Calculated properties

Calculations on Bi4MnSe7 (space group C2/m, no. 12) with r2SCAN+rVV10 yield a zz component of the Mn electric-field-gradient tensor in its principal axis system of -4.79 ×10²¹ V/m², a Mn quadrupolar asymmetry parameter η_Q of 0.10, an absolute value of eQV_zz/h at the manganese nucleus of 38.2 MHz and a highest nuclear quadrupole resonance frequency of manganese of 11.4 MHz.
With r2SCAN, we obtain for AlInO6Ru (space group P-31c, no. 163) a zz component of the O electric-field-gradient tensor in its principal axis system of 5.13 ×10²¹ V/m², an O quadrupolar asymmetry parameter η_Q of 0.21, an absolute value of eQV_zz/h at the oxygen nucleus of 3.18 MHz and a highest nuclear quadrupole resonance frequency of oxygen of 0.945 MHz.
Calculations on BiInSe3 (space group Pnma, no. 62) with r2SCAN+rVV10 yield a zz component of the Bi electric-field-gradient tensor in its principal axis system of -22.4 ×10²¹ V/m², a Bi quadrupolar asymmetry parameter η_Q of 0.42, an absolute value of eQV_zz/h at the bismuth nucleus of 228 MHz, a highest nuclear quadrupole resonance frequency of bismuth of 37.5 MHz, a zz component of the In electric-field-gradient tensor in its principal axis system of -7.07 ×10²¹ V/m² and an In quadrupolar asymmetry parameter η_Q of 0.66.
Calculations on Cr2GaO7Sr2Y (space group Ima2, no. 46) with r2SCAN+U yield a zz component of the Ga electric-field-gradient tensor in its principal axis system of -9.22 ×10²¹ V/m², a Ga quadrupolar asymmetry parameter η_Q of 0.13, an absolute value of eQV_zz/h at the gallium nucleus of 38.1 MHz, a highest nuclear quadrupole resonance frequency of gallium of 19.1 MHz, a zz component of the Cr electric-field-gradient tensor in its principal axis system of 4.30 ×10²¹ V/m² and a Cr quadrupolar asymmetry parameter η_Q of 0.14.
With r2SCAN, we obtain for Sc2Mn4Ni3C3 (space group C2/c) a zz component of the Sc electric-field-gradient tensor in its principal axis system of 1.71 ×10²¹ V/m², a Sc quadrupolar asymmetry parameter η_Q of 0.88, an absolute value of eQV_zz/h at the scandium nucleus of 9.10 MHz and a highest nuclear quadrupole resonance frequency of scandium of 1.79 MHz.
With r2SCAN, we obtain for Ca2Ni3Si2 (space group C2/m) a zz component of the Ca electric-field-gradient tensor in its principal axis system of -3.49 ×10²¹ V/m², a Ca quadrupolar asymmetry parameter η_Q of 0.94, an absolute value of eQV_zz/h at the calcium nucleus of 3.45 MHz, a highest nuclear quadrupole resonance frequency of calcium of 0.669 MHz, a zz component of the Si electric-field-gradient tensor in its principal axis system of -2.52 ×10²¹ V/m² and a Si quadrupolar asymmetry parameter η_Q of 0.55.
With r2SCAN, we obtain for La5CoAl2 (space group Pbam) a zz component of the Co electric-field-gradient tensor in its principal axis system of 13.5 ×10²¹ V/m², a Co quadrupolar asymmetry parameter η_Q of 0.03, an absolute value of eQV_zz/h at the cobalt nucleus of 137 MHz, a highest nuclear quadrupole resonance frequency of cobalt of 29.4 MHz, a zz component of the Al electric-field-gradient tensor in its principal axis system of -0.75 ×10²¹ V/m² and an Al quadrupolar asymmetry parameter η_Q of 0.29.
With r2SCAN, we obtain for Sc3CNS (space group P-3m1) a zz component of the C electric-field-gradient tensor in its principal axis system of -0.21 ×10²¹ V/m², a C quadrupolar asymmetry parameter η_Q of 0.00, a zz component of the N electric-field-gradient tensor in its principal axis system of -0.22 ×10²¹ V/m², a N quadrupolar asymmetry parameter η_Q of 0.00, an absolute value of eQV_zz/h at the nitrogen nucleus of 0.109 MHz and a highest nuclear quadrupole resonance frequency of nitrogen of 0.082 MHz.
Calculations on Ta2WZn (space group P4/mmm) with r2SCAN yield a zz component of the Zn electric-field-gradient tensor in its principal axis system of -0.70 ×10²¹ V/m², a Zn quadrupolar asymmetry parameter η_Q of 0.00, an absolute value of eQV_zz/h at the zinc nucleus of 2.08 MHz and a highest nuclear quadrupole resonance frequency of zinc of 0.623 MHz.
Calculations on AgCIrSc2 (space group P4/mmm, no. 123) with r2SCAN yield a zz component of the Sc electric-field-gradient tensor in its principal axis system of -6.97 ×10²¹ V/m², a Sc quadrupolar asymmetry parameter η_Q of 0.48, an absolute value of eQV_zz/h at the scandium nucleus of 37.1 MHz, a highest nuclear quadrupole resonance frequency of scandium of 7.76 MHz, a zz component of the Ag electric-field-gradient tensor in its principal axis system of -2.33 ×10²¹ V/m² and an Ag quadrupolar asymmetry parameter η_Q of 0.00.
With r2SCAN, we obtain for CoNiGa3 (space group P2/m) a zz component of the Co electric-field-gradient tensor in its principal axis system of -1.42 ×10²¹ V/m², a Co quadrupolar asymmetry parameter η_Q of 0.86, an absolute value of eQV_zz/h at the cobalt nucleus of 14.4 MHz, a highest nuclear quadrupole resonance frequency of cobalt of 2.85 MHz, a zz component of the Ni electric-field-gradient tensor in its principal axis system of -2.14 ×10²¹ V/m² and a Ni quadrupolar asymmetry parameter η_Q of 0.37.
Calculations on CsClO3 (space group R3m) with r2SCAN yield a zz component of the Cs electric-field-gradient tensor in its principal axis system of 3.02 ×10²¹ V/m², a Cs quadrupolar asymmetry parameter η_Q of 0.00, an absolute value of eQV_zz/h at the cesium nucleus of 0.250 MHz, a highest nuclear quadrupole resonance frequency of cesium of 0.054 MHz, a zz component of the Cl electric-field-gradient tensor in its principal axis system of -28.4 ×10²¹ V/m² and a Cl quadrupolar asymmetry parameter η_Q of 0.00.